## Ag<sub>5</sub>Al in #65
PET-MAD-S 1.6 (machine-learned potential) results
V/N: 17.0 A^3/atom

## Cd<sub>5</sub>S<sub>2</sub>SeTe<sub>2</sub> in #8
hybrid DFT (HSE06) results
V/N: 29.8 A^3/atom

## Al<sub>2</sub>S<sub>2</sub>Te in #109
DFT (PBEsol) results
V/N: 24.8 A^3/atom

## MgCd<sub>3</sub>S<sub>4</sub> in #215
PET-OMat-S (machine-learned potential) results
V/N: 25.4 A^3/atom

## Sr<sub>3</sub>MnSnO<sub>7</sub> in #107
DFT (PBEsol) results
remark: not the ground state
V/N: 13.1 A^3/atom

## AgAu<sub>3</sub>GeSb<sub>3</sub> in #221
DFT (r2SCAN) results
V/N: 22.5 A^3/atom

## Hf2ZrCo in Cmc21
HSE12s results
V/N: 19.7 A^3/atom

## Co<sub>3</sub>Ni<sub>2</sub>Ag in #187
PET-OMat-S (machine-learned potential) results
V/N: 12.0 A^3/atom

## Ca<sub>3</sub>La<sub>6</sub>BC<sub>2</sub>Sn<sub>3</sub> in #12
PET-OMAD-S (machine-learned potential) results
V/N: 26.8 A^3/atom

## InGaNb<sub>2</sub>O<sub>8</sub> in #3
OFR2 results
V/N: 11.3 A^3/atom

## Ga4SbP3 in P63mc
vdW-DF2 results
V/N: 25.3 A^3/atom

## Ge<sub>3</sub>Si<sub>6</sub>C in #160
DFT (r2SCAN) results
V/N: 18.9 A^3/atom

## V4Mo5 in C2/m
DFT (PBEsol) results
V/N: 14.2 A^3/atom

## PbGe3STe2Se in Cm
DFT (PBEsol) results
V/N: 25.0 A^3/atom

## InAlS3 in Cmc21
MACE-MPA-0+D3(BJ) (machine-learned potential) results
V/N: 21.7 A^3/atom

## Nb<sub>5</sub>Te in #65
DFT (PBEsol) results
V/N: 18.0 A^3/atom